Computed values

AlZnSr$_{2}$ (space group R3m) by rev-vdW-DF2 -> formation energy -0.2 eV atom⁻¹
Zr$_{3}$AlN$_{4}$ (space group Pm$\bar{3}$m) by r²SCAN+rVV10 -> formation energy -1.6 eV atom⁻¹
HfTaN3 (space group Pnma) by r²SCAN -> formation energy -1.5 eV atom⁻¹
FeCa$_{2}$O$_{4}$ (space group Cmce) by r²SCAN+U -> formation energy -2.5 eV atom⁻¹
CuY$_{2}$Ge$_{3}$ (space group Fmmm) by GGA-PBEsol -> formation energy -0.7 eV atom⁻¹
Ga$_{3}$AsTeSe$_{2}$ (space group Cm) by r²SCAN+rVV10 -> formation energy -0.5 eV atom⁻¹
Rb$_{2}$CaC$_{2}$O$_{6}$ (space group R$\bar{3}$m) by r²SCAN -> formation energy -2.2 eV atom⁻¹
IrBaAs (space group P2$_{1}$3) by r²SCAN+rVV10 -> formation energy -0.9 eV atom⁻¹
TiCuPS$_{5}$ (space group P$\bar{1}$) by HSE06+D3 -> formation energy -0.7 eV atom⁻¹
tetragonal strontium nickel tungstate by r²SCAN+U -> formation energy -2.6 eV atom⁻¹
Ti3MoAl2 (space group P-3m1) by r²SCAN -> formation energy -0.4 eV atom⁻¹
ordered ZnSe$_{0.25}$S$_{0.75}$ (space group P$\bar{4}$3m) by r²SCAN+rVV10 -> formation energy -0.9 eV atom⁻¹
HgMg$_{2}$S$_{3}$ (space group Cmc2$_{1}$) by HSE -> formation energy -1.1 eV atom⁻¹
Zr2VAl3 (space group P63/mmc) by r²SCAN -> formation energy -0.5 eV atom⁻¹
ScBi$_{3}$O$_{6}$ (space group Ia$\bar{3}$) by r²SCAN -> formation energy -1.8 eV atom⁻¹
ordered GeTe$_{0.5}$Se$_{0.5}$ (space group Pm) by r²SCANh -> formation energy -0.1 eV atom⁻¹